First-principles data

[DFT-LDA] Pb₂SeBr₂ (R3̄m), -3.6% [11̄00] uniaxial strain, lateral dimensions fixed: CBM effective mass = 0.25 mₑ
[r²SCAN+D3(BJ)] CeNF (R3̄m) (remark: doubtful): CBM effective mass = 6.10 mₑ
[r²SCAN+D3(BJ)] C2H6O6 (P21/c), at 6 GPa (remark: doubtful): CBM effective mass = 4.06 mₑ
[DFT (PBEsol)] PbSnGe₄Si₁₀ (Amm2), -0.75% (010) biaxial strain (remark: doubtful: the gap is so narrow that the bands may be inverted): CBM effective mass = 0.19 mₑ
[DFT (PBEsol)] BaAl2ZrO6 (R32), at 12 GPa: CBM effective mass = 1.46 mₑ
[SG4] C₄H₁₂F₄O₂Te₂Ge₂ (P1̄), at p = 4.5 GPa: CBM effective mass = 0.70 mₑ
[DFT (PBEsol)] TiSnPb₂O₆ (P4/mmm) (remark: doubtful): CBM effective mass = 0.71 mₑ
[DFT-LDA] In₃Sc₂YN₆ (Cm): CBM effective mass = 0.15 mₑ
[DFT-LDA] HfAg₂BaTeS₂Se (P1) (remark: doubtful): CBM effective mass = 1.00 mₑ
[r²SCAN+D3(BJ)] Sb₂STe₂ (Cm): CBM effective mass = 0.17 mₑ
[rev-vdW-DF2] selenium monoxide (SeO) (Ama2): CBM effective mass = 0.26 mₑ
[r²SCAN+D3(BJ)] Fr₂AsOF₅ (I4mm), at p = 4.5 GPa: CBM effective mass = 0.69 mₑ
[DFT-LDA] KAuCl4 (P21/c): CBM effective mass = 0.64 mₑ
[DFT-LDA] C₁₂H₃₂N₂O₉ (C2) (remark: doubtful): CBM effective mass = 8.93 mₑ
[DFT (PBEsol)] Zn2HgSSe2 (Cmc21): CBM effective mass = 0.07 mₑ
[optB86b-vdW] CsHgCoH6 (P312), at 3 GPa: CBM effective mass = 1.04 mₑ